DFT results

| Crystal | Space group | System | Functional | Remark | Result |
|---|---|---|---|---|---|
| ferroelectric orthorhombic hafnium oxide | - | K_i | DD-RSH-CAM | this charge state isn't settled | nearest-neighbour K–O distance, charge state -1 2.25 Å |
| zirconia | P42/nmc | K_i | DD-RSH-CAM | this charge state isn't settled | nearest-neighbour K–O distance, charge state -1 2.35 Å |
| indium gallium zinc oxide | R3m | K_Ga | r2SCAN | - | nearest-neighbour K–O distance, charge state -1 2.28 Å; distance of the K atom from the lattice site, charge -1 0.05 Å; nearest-neighbour K–O distance, charge state -2 2.30 Å; distance of the K atom from the lattice site, charge -2 0.18 Å |
| zircon-type hafnium silicate | - | K_i | DD-RSH-CAM | this charge state isn't settled | nearest-neighbour K–O distance, charge state -1 2.17 Å |
| wurtzite zinc oxide | - | K_i | DD-RSH-CAM | - | nearest-neighbour K–O distance, charge state +1 2.27 Å |
| tetragonal barium titanate | P4mm | K_Ba | HSE06 | the perfect host is probably unstable at 0 K; this charge state isn't settled | nearest-neighbour K–O distance, charge state +1 2.47 Å; distance of the K atom from the lattice site, charge +1 0.18 Å; nearest-neighbour K–O distance, charge state -1 2.80 Å; distance of the K atom from the lattice site, charge -1 0.02 Å |